First-principles data

hafnon (hafnium silicate), La-vacancy pair (La_Hf–V_O), ground-state structure at each charge state q by hybrid DFT (HSE06) (remark: not checked against measurements) => relaxation volume (charge -1, Fermi level at the valence band top) 12.4 Å³, relaxation volume (charge -1, Fermi level at the conduction band bottom) 8.4 Å³, slope of the formation energy with tensile biaxial strain in the (001) plane (charge -1, Fermi level at the valence band top) -227 meV/%, slope of the formation energy with tensile strain under uniaxial stress along [100] (charge -1, Fermi level at the valence band top, minimum over orientations) -137 meV/%, slope of the formation energy with tensile strain under uniaxial stress along [100] (charge -1, Fermi level at the valence band top, maximum over orientations) -79 meV/%
tantalum carbide (TaC) (Fm-3m, No. 225), I bound to the Ta vacancy, I coordinated by 6 C by DFT (r2SCAN) (remark: rough, from a coarse k-mesh) => relaxation volume 5.3 Å³
4H-silicon carbide, Al-O pair (Al_Si–O_C), ground-state structure at each charge state q by DD-r2SCAN (remark: not checked against measurements) => relaxation volume (charge +1, Fermi level at the valence band top) 0.9 Å³, relaxation volume (charge +1, Fermi level at the conduction band bottom) 1.4 Å³, slope of the formation energy with tensile biaxial strain in the (001) plane (charge +1, Fermi level at the valence band top) -69 meV/%, slope of the formation energy with tensile strain under uniaxial stress along [100] (charge +1, Fermi level at the valence band top) -28 meV/%
c-boron nitride, interstitial Ga atom (Ga_i), most stable configuration on the diffusion path by hybrid DFT (HSE06) (remark: a rival form or path lies close; not checked against measurements) => relaxation volume (charge +1, Fermi level at the valence band top) 20.6 Å³, relaxation volume (charge +1, Fermi level at the conduction band bottom) 21.1 Å³
indium phosphide (InP), O-Sn pair (O_P–Sn_In), ground-state structure at each charge state q by hybrid DFT (HSE06) => relaxation volume (charge 0) -15.8 Å³, slope of the formation energy with tensile biaxial strain in the (001) plane (charge 0) 63 meV/%, slope of the formation energy with tensile strain under uniaxial stress along [110] (charge 0, minimum over orientations) -14 meV/%, slope of the formation energy with tensile strain under uniaxial stress along [110] (charge 0, maximum over orientations) 77 meV/%
monoclinic HfO2 (P21/c), C on O's site next to In on Hf's site, in its lowest form at each charge by DFT (r2SCAN) (remark: not checked against measurements) => relaxation volume (charge 0) 8.1 Å³
monoclinic zirconium dioxide, Mg-Nb pair (Mg_Zr–Nb_Zr), ground-state structure at each charge state q by hybrid DFT (HSE06) (remark: not checked against measurements) => relaxation volume (charge -1, Fermi level at the valence band top) -4.1 Å³, relaxation volume (charge -1, Fermi level at the conduction band bottom) -3.5 Å³, slope of the formation energy with tensile biaxial strain in the (001) plane (charge -1, Fermi level at the valence band top) 58 meV/%, slope of the formation energy with tensile strain under uniaxial stress along [100] (charge -1, Fermi level at the valence band top) -10 meV/%
zinc-blende GaAs (F-43m), Tc on Ga's site, in its lowest form at each charge by hybrid DFT (HSE06) => relaxation volume (charge +1, Fermi level at the valence band top) 0.3 Å³, relaxation volume (charge +1, Fermi level at the conduction band bottom) 19.1 Å³, slope of the formation energy with tensile biaxial strain in the (001) plane (charge +1, Fermi level at the valence band top) -2 meV/%, slope of the formation energy with tensile strain under uniaxial stress along [110] (charge +1, Fermi level at the valence band top) -1 meV/%
aluminum nitride (AlN), Y-vacancy pair (Y_Al–V_N), ground-state structure at each charge state q by hybrid DFT (HSE06) (remark: not checked against measurements) => relaxation volume (charge 0) 9.6 Å³, slope of the formation energy with tensile biaxial strain in the (001) plane (charge 0) -181 meV/%, slope of the formation energy with tensile strain under uniaxial stress along [100] (charge 0, minimum over orientations) -87 meV/%, slope of the formation energy with tensile strain under uniaxial stress along [100] (charge 0, maximum over orientations) -18 meV/%
sapphire (aluminum oxide), Y-Zn pair (Y_Al–Zn_Al), ground-state structure at each charge state q by hybrid DFT (HSE06) (remark: not checked against measurements) => relaxation volume (charge 0) 17.9 Å³
zinc oxide (ZnO), Ag-Al pair (Ag_Zn–Al_Zn), ground-state structure at each charge state q by DD-r2SCAN (remark: not checked against measurements) => relaxation volume (charge 0) 3.8 Å³, slope of the formation energy with tensile biaxial strain in the (001) plane (charge 0) -46 meV/%, slope of the formation energy with tensile strain under uniaxial stress along [100] (charge 0, minimum over orientations) -24 meV/%, slope of the formation energy with tensile strain under uniaxial stress along [100] (charge 0, maximum over orientations) -6 meV/%
quartz (silica) (P3_221, No. 154), F-Hf pair (F_O–Hf_Si), ground-state structure at each charge state q by DD-r2SCAN (remark: not checked against measurements) => relaxation volume (charge -1, Fermi level at the valence band top) 32.1 Å³, relaxation volume (charge -1, Fermi level at the conduction band bottom) 11.4 Å³, slope of the formation energy with tensile biaxial strain in the (001) plane (charge -1, Fermi level at the valence band top) -142 meV/%, slope of the formation energy with tensile strain under uniaxial stress along [100] (charge -1, Fermi level at the valence band top, minimum over orientations) -119 meV/%, slope of the formation energy with tensile strain under uniaxial stress along [100] (charge -1, Fermi level at the valence band top, maximum over orientations) -1 meV/%
bixbyite yttria, Si-Zr pair (Si_Y–Zr_Y), ground-state structure at each charge state q by DD-r2SCAN (remark: not checked against measurements) => relaxation volume (charge -1, Fermi level at the valence band top) -0.6 Å³, relaxation volume (charge -1, Fermi level at the conduction band bottom) -5.2 Å³
beta-gallium(III) oxide (C2/m, No. 12), Zr-O pair (Zr_Ga–O_i), ground-state structure at each charge state q by DD-r2SCAN (remark: the pair may not be bound; not checked against measurements) => relaxation volume (charge +2, Fermi level at the valence band top) 16.0 Å³, relaxation volume (charge +2, Fermi level at the conduction band bottom) 30.3 Å³
TiB2 (P6/mmm), C trapped at a vacancy of B, C next to 3 B by DFT (r2SCAN) (remark: rough, from a coarse k-mesh) => relaxation volume -2.2 Å³
cubic zinc sulphide, interstitial Na atom (Na_i), most stable configuration on the diffusion path by DFT (PBEsol) (remark: not checked against measurements) => relaxation volume (charge +1, Fermi level at the valence band top) 16.7 Å³, relaxation volume (charge +1, Fermi level at the conduction band bottom) 25.4 Å³
AlTiN2 (I4_1/amd, No. 141), B bound to the N vacancy, B coordinated by 3 Ti and 3 Al by DFT (r2SCAN) (remark: rough, from a coarse k-mesh) => relaxation volume 4.5 Å³
tungsten carbide (WC) (P-6m2, No. 187), S bound to the W vacancy, S coordinated by 2 C by DFT (r2SCAN) (remark: rough, from a coarse k-mesh) => relaxation volume 2.5 Å³
gallium nitride (GaN), Mg-P pair (Mg_Ga–P_N), ground-state structure at each charge state q by hybrid DFT (HSE06) (remark: the pair may not be bound; not checked against measurements) => relaxation volume (charge -1, Fermi level at the valence band top) 16.7 Å³, relaxation volume (charge -1, Fermi level at the conduction band bottom) 10.6 Å³, slope of the formation energy with tensile biaxial strain in the (001) plane (charge -1, Fermi level at the valence band top) -329 meV/%, slope of the formation energy with tensile strain under uniaxial stress along [100] (charge -1, Fermi level at the valence band top) -112 meV/%
rock-salt TiN (Fm-3m), Mn on Ti's site next to a vacancy of Ti, in the lowest form on its migration path by RPBE (remark: a rival form or path lies close; not checked against measurements) => relaxation volume -3.0 Å³
cubic boron arsenide, interstitial Co atom (Co_i), most stable configuration on the diffusion path by DFT (PBEsol) (remark: not checked against measurements) => relaxation volume (charge 0) 7.3 Å³
germanium (Ge), substitutional Au impurity (Au_Ge), ground-state structure at each charge state q by hybrid DFT (HSE06) (remark: the spin is unsure) => relaxation volume (charge -1, Fermi level at the valence band top) 4.0 Å³, relaxation volume (charge -1, Fermi level at the conduction band bottom) -4.1 Å³, slope of the formation energy with tensile biaxial strain in the (001) plane (charge -1, Fermi level at the valence band top, minimum over orientations) -161 meV/%, slope of the formation energy with tensile biaxial strain in the (001) plane (charge -1, Fermi level at the valence band top, maximum over orientations) 45 meV/%, slope of the formation energy with tensile strain under uniaxial stress along [110] (charge -1, Fermi level at the valence band top, minimum over orientations) -79 meV/%, slope of the formation energy with tensile strain under uniaxial stress along [110] (charge -1, Fermi level at the valence band top, maximum over orientations) 22 meV/%
HZO (HfZrO4) (Pc, No. 7), La-vacancy pair (La_Hf–V_O), alloy with ordered site occupancies, energetically preferred defect structure taken separately for each charge by hybrid DFT (HSE06) (remark: not checked against measurements) => relaxation volume (charge +1, Fermi level at the valence band top) 9.0 Å³, relaxation volume (charge +1, Fermi level at the conduction band bottom) 10.8 Å³, slope of the formation energy with tensile biaxial strain in the (001) plane (charge +1, Fermi level at the valence band top) -129 meV/%, slope of the formation energy with tensile strain under uniaxial stress along [100] (charge +1, Fermi level at the valence band top) -81 meV/%
beta-silicon nitride, C-Mg pair (C_N–Mg_Si), ground-state structure at each charge state q by hybrid DFT (HSE06) (remark: not checked against measurements) => relaxation volume (charge -1, Fermi level at the valence band top) 9.6 Å³, relaxation volume (charge -1, Fermi level at the conduction band bottom) 7.4 Å³, slope of the formation energy with tensile biaxial strain in the (001) plane (charge -1, Fermi level at the valence band top) -368 meV/%, slope of the formation energy with tensile strain under uniaxial stress along [100] (charge -1, Fermi level at the valence band top, minimum over orientations) -146 meV/%, slope of the formation energy with tensile strain under uniaxial stress along [100] (charge -1, Fermi level at the valence band top, maximum over orientations) -56 meV/%